Simulation summary

When EtOH adsorbed on GaN(10-10), with one F on each top Ga and one H on each top N (coverage 1.01 per nm², intact) is calculated with ωB97M-V//r²SCAN+rVV10 (remark: not checked against measurements), the adsorption energy, negative when adsorption is favourable is -0.91 eV.